DFT results

ordered Na2Si0.5Ge0.5O3 [Cm, #8], neutral Na vacancy (site 2 of 4), 24-atom cell by SCAN -> M_tot per cell 1 μB, largest local spin magnetic moment μ_spin 0.180 μB
SiO2 [C2], Ga substituting for Si (site 3 of 3), 1 in 8 by PBE+D3(BJ) -> M_tot per cell 1 μB, largest local spin magnetic moment μ_spin 0.203 μB